Calculated properties

the aqueous cleavage of the Si-N bond of SiH(NH2)2-NHSiH3 (a cluster model of hydrogen-rich nitride or polysilazane) by H3PO4, 3 further explicit waters, etchant at 1 mol/L, associative path / LC-ωPBE-D3(BJ)/SMD//B3LYP-D4 (remark: this method missed its lab check; in ωB97M-V/SMD it lies below a neighboring minimum, so is no barrier from that side) / Gibbs energy of the fourth transition state relative to the separated reactants (H transfer, 25 °C): -62.7 kJ/mol
AlN(0001) with 0.75 ML NH₂ and 0.25 ML NH₃ on the surface Al atoms, after the reaction N-H* + MoO₂Cl₂ → N-MoO₂Cl* + HCl, reaction MoO2Cl* + H2 → MoHO2* + HCl, 1.00 nm² cell, gas at 10 Pa / transition-state theory on ωB97M-V//r2SCAN+rVV10 (remark: not checked against measurements; the polar slab has an unscreened field; the precursor's own reaction is doubtful; the reference surface relaxed to a lower form) / Arrhenius activation energy of the reaction from the adsorbed state (250 °C): 1.76 eV / log10 of the rate constant of the reaction from the adsorbed state in s⁻¹ (250 °C): -7.7 / log10 of the reaction probability per collision (250 °C): -20.1
an N dangling bond (backed by two Si) near the interface of Si3N4 on Si(001), 4.3 Å into the amorphous Si3N4 from interface 2, total charge 0, reaction: N• + H2 → N-H + H / r²SCAN (remark: one path at one site in one model; not checked against measurements) / reverse barrier: 0.51 eV
clean (111) surface of copper, C atom (in C6H16NSi; bonded to 3 H and C; one of 4 alike) of reacted SiH3(NiPr2) (split into C6H16NSi (on Cu) and H (on Cu)), coverage 1.14 per nm² / PBEsol ΔSCF on r2SCAN+rVV10 geometries (remark: not checked against measurements; other products may be lower; the hole is probably overscreened in this small cell; a charge-transfer final state, so the main line may lie higher) / core-level C 1s binding-energy shift (relative to C bonded to 3 H and C in gaseous SiH3(NiPr2), after adding the adsorbate-free surface's work function): -0.16 eV
gas-phase dissociation 4-MeC6H4NH2⁺ → C7H7 (SMILES Cc1cc[c]cc1) + NH2⁺, parent molecule: 4-methylaniline / ωB97M-V//ωB97X-D3(BJ) (remark: not checked against measurements) / dissociation energy at 0 K: 8.32 eV
Si(100)-(2×1), with one OH and one H on each dimer, and every OH on the same side of the row, bis(ethylcyclopentadienyl)ruthenium adsorbed on a full inhibitor layer of (dimethylamino)trimethylsilane (bound by SiMe3(NMe2) + H* → SiC3H9* + C2H7N; 3.4 per nm²), less one molecule per cell,, 1.18 nm² cell, gas at 10 Pa / transition-state theory on optB88-vdW//r2SCAN+rVV10 (remark: not checked against measurements; with estimated vibrations) / log10 of the equilibrium fractional coverage by the intact molecule, ignoring reactions (250 °C): -3.1
ligand-exchange equilibrium [Ga(H₂O)₆]³⁺ + C₅H₇O₂⁻ ⇄ [Ga(C₅H₇O₂)(H₂O)₄]²⁺ + 2 H₂O in aqueous medium, ligand, in any protonation state: acetylacetonate / DLPNO-CCSD(T)/CBS//B3LYP-D4 plus ωB97M-V/SMD solvation with no outer waters (remark: the same calculation in ωB97M-V/SMD missed its lab check; the method's mean absolute error on like measurements is 9.5 log units) / log10 of the binding constant at 25 °C: 25.4
SrHfO₃ perovskite, stress-free, space group Pnma, pseudocubic axes a ≤ b ≤ c / r2SCAN+rVV10 (remark: not checked against measurements) / mean bond angle at the anions that join octahedra: 157.5 degrees / largest deviation of a cell angle from 90°: 0.3 degrees
O_i in a-Ga-Zn-O (Ga:Zn = 5:1), at a site where it rests at charge 0 as a peroxide ion, with O bonded to Ga at 1.84 Å, and O bonded to Ga at 1.87 Å, Ga at 1.93 Å, Fermi level at the conduction band minimum, against ½O2 / HSE06 (relaxed in HSE06) (remark: a learned potential made the glass; not checked against measurements, and a related check on crystals missed; one site in one model) / formation energy (charge 0): 1.35 eV / formation energy (charge -2): -2.01 eV
gas-phase dissociative ionization e⁻ + ZrMe → Zr⁺ + CH3 + 2 e⁻ / B2GP-PLYP-D3(BJ)//ωB97X-D3(BJ) (remark: not checked against measurements; a ground state's spin is unsure; spin-contaminated; an atom's spin-orbit lowering may be too small) / thermochemical threshold energy at 0 K: 9.02 eV
zero-bias MIM junction of FE ZrO₂(001) (Pca2_1) with Al(111) on both sides, 8 cation planes thick, fcc Al strained to fit the film, abrupt single-domain model, polarization counted from cubic fluorite, at the interface that the polarization points toward / r2SCAN+rVV10 (remark: not checked against measurements; the electrode is strained by up to 6.5%) / areal density of contacts from the film's O to the electrode's Al: 7.5 per nm² / shortest length of contacts from the film's O to the electrode's Al: 1.87 Å / mean length of contacts from the film's O to the electrode's Al: 1.87 Å / areal density of contacts from the film's Zr to the electrode's Al: 30.0 per nm² / shortest length of contacts from the film's Zr to the electrode's Al: 2.93 Å / mean length of contacts from the film's Zr to the electrode's Al: 3.09 Å
indium phosphide, substitutional iodine impurity at the phosphorus site / r2SCAN+rVV10 / Bader charge of the I atom (defect charge +2): -0.46 e
orthorhombic copper monotelluride, r2SCAN structure, axes a < b < c / PBEsol + Boltzmann transport with a constant mean free path (remark: the same calculation in r2SCAN missed its lab check; without dispersion, so weakly bound layers or chains may lie too far apart; the lattice has imaginary phonons at 295 K in one or more functionals; so anisotropic that a polycrystal's value can lie far from the mean; numerically unsure, as it hardly conducts in one direction) / ordinary weak-field Hall coefficient at 295 K (negative if electron-like) (field along a): -2.01 ×10⁻¹⁰ m³/C / ordinary weak-field Hall coefficient at 295 K (negative if electron-like) (field along b): -4.00 ×10⁻¹⁰ m³/C / ordinary weak-field Hall coefficient at 295 K (negative if electron-like) (field along c): 1.04 ×10⁻¹⁰ m³/C / ordinary weak-field Hall coefficient at 295 K (negative if electron-like) (averaged over directions): -1.66 ×10⁻¹⁰ m³/C
magnesium in P6₃/mmc, hexagonal, (0001) ESF / r²SCAN (remark: rough) / expansion normal to the fault: 0.04 Å
am-InGaZnO₄, O atom (bonded to 3 In; 3.43 Å from the defect) at an O vacancy holding two H (charge +2; as one H on metal and a hydroxyl; the missing O was bonded to 1 In, 1 Ga and 1 Zn; nearest metals Zn at 1.9 Å, Ga at 2.0 Å, In at 2.5 Å, Ga at 2.7 Å and Ga at 3.1 Å) / r²SCAN (remark: not checked against measurements; a learned potential made the glass; without the cell's charged background, about 0.2 eV higher per unit of positive charge; with the core hole its sign may differ) / initial-state O 1s binding-energy shift (relative to its element's mean in the defect-free film): -0.46 eV / initial-state O 1s binding-energy shift (relative to the same atom without the defect): 0.07 eV
isolated system of one neutral aluminum atom and one neutral sulfur atom, lowest electronic state found, head-on collision, by centre-of-mass energy / scalar-relativistic r2SCAN (remark: not checked against measurements) / distance of closest approach (at 1000 eV): 0.4034 Å / distance of closest approach (at 3000 eV): 0.2437 Å
polar orthorhombic (Pca21) HfO₂ with B on 6.25% of the cation sites and compensating vacancies on 1.56% of the O sites, stress-free, one quasi-random Hf30B2O63 cell, single domain, axis 1 the long one and 3 along the polarization as counted from fluorite / DFT-LDA (remark: not checked against measurements) / elastic constant C44: 82 GPa / elastic constant C55: 82 GPa / elastic constant C66: 117 GPa
the reaction SiH2F* → SiHF* + H* on Si-terminated PtSi(011) (axes b < a < c) / harmonic transition-state theory on optB88-vdW//rev-vdW-DF2 (remark: the same calculation in rev-vdW-DF2 missed its lab check on barriers) / log10 of the forward rate constant in s⁻¹ (200 °C): 7.0 / log10 of the forward rate constant in s⁻¹ (300 °C): 7.8 / log10 of the forward rate constant in s⁻¹ (400 °C): 8.4 / log10 of the backward rate constant in s⁻¹ (300 °C, per site at unit coverages): 5.8
SiF₄ adsorbate on a fluorinated α-Al₂O₃(0001) slab, 15.3 bridging F atoms/nm², coverage 0.73 per nm², intact / r2SCAN+rVV10 / deformation energy of the surface: 0.00 eV / deformation energy of the adsorbate: 0.00 eV / interaction energy of the deformed adsorbate and surface: -0.26 eV / nonlocal dispersion term of the adsorption energy: -0.17 eV / zero-point energy change on adsorption: 0.01 eV / highest harmonic wavenumber of the adsorbate: 1023 cm-1
CsCl-type RuAl(110) / 7.9 S atoms nm⁻² / CsCl-type RuAl(110), listed from the bottom up, close-packed rows parallel / r²SCAN (remark: an idealized interface) / mean Bader charge of the interlayer's S atoms: -0.80 e / shortest S-Al distance: 2.28 Å / shortest S-Ru distance: 2.19 Å
gallium phosphide, substitutional tin impurity at the gallium site, charge +1, no free-carrier scattering, 1e20 defects/cm³, 300 K, relaxation-time approximation / PBEsol (partly with r2SCAN force constants) + T-matrix and Boltzmann transport (remark: the same calculation in r2SCAN missed its lab check on dopants that give free carriers; the defect's scattering is probably a little low) / phonon frequency (below which 50% of the heat is carried): 1.6 THz / phonon mean free path (below which 50% of the heat is carried): 540 nm
gas-phase dissociative ionization e⁻ + Mg(OEt)2 → Mg(OEt)⁺ + OEt + 2 e⁻ / r2SCAN-D4//ωB97X-D3(BJ) (remark: not checked against measurements; a structure keeps a stray imaginary mode) / thermochemical threshold energy at 0 K: 11.06 eV
amorphous SiO₂ with a surface F coverage of 4.1 nm⁻², etch step (*O)SiF3 + ClF3(g) → *OClF2 + SiF4(g) (ClF3 breaking the last Si-O back bond; once the site has reacted with 1 HF), at the Si that starts bonded to F at 1.56, F at 1.57, F at 1.57 and O at 1.61 Å, whose 1.61 Å bond breaks, 1.45 nm² cell / r2SCAN+rVV10 (remark: one patch of a glass that a learned potential made; one site of one small amorphous model; the surface is metastable, as it has a lower form; so low a frequency is only rough) / lower bound on the transition state's imaginary frequency: 61 cm-1
the gas-phase ion-pair formation e⁻ + SeEtCl → SeCl⁻ + C2H5⁺ + e⁻ / PBE0-D3(BJ)//ωB97X-D3(BJ) (remark: not checked against measurements) / thermochemical threshold energy at 0 K: 8.37 eV
insertion reaction SiCl(CH₃)₃ + SiH₂ → CH₃Si(CH₃)₂SiH₂Cl in the gas phase / ωB97X-D3(BJ) / activation entropy at 298 K and 1 bar (from separated reactants, singlet path): -159.6 J/(mol K) / zero-point contribution to the activation enthalpy (from separated reactants, singlet path): 11.1 kJ/mol
LaAg₂ in Imma, orthorhombic, r2SCAN structure, axes a < b < c / GGA-PBEsol / mean Fermi velocity: 4.37 ×10⁵ m/s
gas-phase dissociative ionization e⁻ + HfH(vinyl)3 → Hf(vinyl)3 + H⁺ + 2 e⁻ / CCSD(T)//ωB97X-D3(BJ) (remark: not checked against measurements) / thermochemical threshold energy at 0 K: 16.94 eV
Mg/Si co-substituted wurtzite GaN with cation-site fractions of 8.33% Mg and 8.33% Si, (0001) film at -2% biaxial strain, one quasi-random Ga40Mg4Si4N48 cell / r2SCAN+rVV10 / mean Born effective charge of Ga (perpendicular to c): 2.60 e / mean Born effective charge of Ga (along c): 2.76 e / mean Born effective charge of Mg (perpendicular to c): 1.84 e / mean Born effective charge of Mg (along c): 1.96 e / mean Born effective charge of Si (perpendicular to c): 3.17 e / mean Born effective charge of Si (along c): 3.21 e
imidazole adsorbed on Ru(0001), with a full layer of H in fcc hollows, coverage 0.99 per nm², intact / rev-vdW-DF2 (remark: not checked against measurements) / adsorption energy (negative if bound): -0.43 eV
o-phase Hf₀.₅Zr₀.₅O₂ MIM stack with TiN(111) as both electrodes, Ti atom (bonded to 5 N at 2.07 to 2.14 Å; 2.2 Å from the defect's centre; 2.3 Å into the electrode from the electrode's outer plane that the polarization points away from) at an N vacancy (3.5 Å into the electrode from the electrode's outer plane that the polarization points towards) in a stack / r2SCAN ΔSCF (remark: atoms' shifts narrowly missed their lab check; one small model of the interface; the stack's own moments are left out) / core-level Ti 2p binding-energy shift (relative to the same atom without the defect): -0.29 eV
adsorbate-free Co(0001), etch step NF3(g) → 2 F (each on 3 Co) + NF (on 3 Co) (NF3 breaking its N-F bond), 0.84 nm² cell / r2SCAN+rVV10 / F-N distance at the transition state (a bond that the reaction breaks): 1.52 Å / lower bound on the transition state's imaginary frequency: 239 cm-1
gas-phase dissociative ionization e⁻ + SnCl2(py) → SnCl(py) + Cl⁺ + 2 e⁻, py: pyridine / ωB97M-V//ωB97X-D3(BJ) (remark: not checked against measurements) / thermochemical threshold energy at 0 K: 17.12 eV